Simulation summary

amorphous InGaZnO_x (In/Ga/Zn molar ratio 4/2/3), O atom (bonded to 2 In and 1 Zn; 2.96 Å from the defect) at interstitial H (charge +1; as a hydroxyl; nearest metals In at 2.7 Å, Ga at 2.7 Å, In at 2.8 Å, In at 2.8 Å and Ga at 3.2 Å) / DFT (r2SCAN) (remark: such values missed their lab check; a learned potential made the glass) / quadrupole coupling C_Q of ¹⁷O: 5.33 MHz / field-gradient asymmetry η: 0.69
low-density amorphous structure of InGaZnO4 at 5.24 grams per cubic centimetre, O atom (bonded to 2 In and 2 Ga at 1.90 to 2.21 Å), melt-quench model no. 1, without defects / HSE06 on r2SCAN geometries (remark: such values missed their lab check; a learned potential made the glass) / quadrupole coupling C_Q of ¹⁷O: -2.21 MHz
amorphous In-Ga-Zn oxide (In:Ga:Zn = 2:2:1), O atom (bonded to 3 In and 1 Ga; to 3 In without the defect; 3.23 Å from the defect) at interstitial H (charge +1; as a hydroxyl; nearest metals Ga at 2.4 Å, In at 2.6 Å, In at 2.7 Å, In at 3.0 Å and Ga at 3.3 Å) / HSE06 on r2SCAN geometries (remark: such values missed their lab check; a learned potential made the glass; includes a lasting rearrangement of the glass) / quadrupole coupling C_Q of ¹⁷O: -3.05 MHz
amorphous Ga-Zn oxide (Ga:Zn = 1:2), O atom (bonded to 1 Ga and 3 Zn at 1.86 to 2.10 Å), defect-free, quenched sample 1 / DFT (r2SCAN) (remark: such values missed their lab check; a learned potential made the glass) / quadrupole coupling C_Q of ¹⁷O: -1.76 MHz / field-gradient asymmetry η: 0.53
amorphous InGaZnO_x (In/Ga/Zn molar ratio 1/3/6), O atom (bonded to 2 Ga and 1 Zn; 3.51 Å from the defect) at interstitial H (charge +1; as a hydroxyl; nearest metals Zn at 2.4 Å, Zn at 2.5 Å, Zn at 2.5 Å, Zn at 2.6 Å and Ga at 2.8 Å) / HSE06 on r2SCAN geometries (remark: such values missed their lab check; a learned potential made the glass) / quadrupole coupling C_Q of ¹⁷O: 5.06 MHz
amorphous In-Ga-Zn oxide (In:Ga:Zn = 2:1:2), O atom (bonded to 2 In and 2 Zn at 1.93 to 2.22 Å), defect-free, quenched sample 3 / LAK on r2SCAN geometries (remark: such values missed their lab check; a learned potential made the glass) / quadrupole coupling C_Q of ¹⁷O: -1.32 MHz
amorphous In-Ga oxide (In:Ga = 3:1), O atom (bonded to 3 In and 1 Ga at 1.93 to 2.22 Å), defect-free, quenched sample 3 / LAK on r2SCAN geometries (remark: such values missed their lab check; a learned potential made the glass) / quadrupole coupling C_Q of ¹⁷O: -3.39 MHz
amorphous InGaZnO_x (In/Ga/Zn molar ratio 10/1/1), O atom (bonded to 4 In; to 3 In without the defect; 2.52 Å from the defect) at interstitial H (charge -1; as H on metal; nearest metals In at 1.8 Å, In at 1.9 Å, Ga at 3.1 Å, Ga at 3.3 Å and In at 3.3 Å) / LAK on r2SCAN geometries (remark: such values missed their lab check; a learned potential made the glass; usually not the lowest form at this charge; includes a lasting rearrangement of the glass) / quadrupole coupling C_Q of ¹⁷O: 2.93 MHz